DFT results

| Formula | Space group | Case | Functional | Remark | Result |
|---|---|---|---|---|---|
| γ′-TiCo₃ | - | substitutional niobium on the titanium site, substituted fraction x = 1/8 | DFT-r2SCAN | doubtful | N(E) within ~0.4 eV of E_F 0.759 states/eV per atom; spin polarisation in the vicinity of the Fermi level -86.68 %; net magnetic moment of the simulation cell (spin only) 22.1 μB; largest local magnetic moment (spin contribution) 1.337 μB |
| TaNbInC | P-6m2 | neutral Ta interstitial, 32-atom cell | r2SCAN+SOC | - | N(E) within ~0.4 eV of E_F 0.397 states/eV per atom |
| hexagonal LaRh₆Si₃Sb | P6̄m2, hexagonal | - | DFT-PBEsol | - | N(E) within ~0.4 eV of E_F 0.412 states/eV per atom |
| monoclinic TaSi₇C₈ | Cm, monoclinic | - | GFN1-xTB (tight binding) | - | N(E) within ~0.4 eV of E_F 0.179 states/eV per atom |
| cubic Ni₃CuO | Pm3̄m, cubic | substitutional cadmium on the copper site, substituted fraction x = 1/8 | DFT-PBEsol | - | N(E) within ~0.4 eV of E_F 1.030 states/eV per atom |
| tetragonal Ta₃TiC₄ | I4/mmm, tetragonal | substitutional zirconium on the titanium site, substituted fraction x = 1/4 | DFT-PBEsol | - | N(E) within ~0.4 eV of E_F 0.309 states/eV per atom |
| orthorhombic TaW₃S₄Se₄ | Pmm2, orthorhombic | substitutional chlorine on the selenium site (next to 3 W), substituted fraction x = 1/8 | MS1 | - | N(E) within ~0.4 eV of E_F 0.285 states/eV per atom |
| MnRuBi4 | P2/m | - | DFT-r2SCAN | - | N(E) within ~0.4 eV of E_F 0.492 states/eV per atom; spin polarisation in the vicinity of the Fermi level 6.55 %; largest local magnetic moment (spin contribution) 3.948 μB |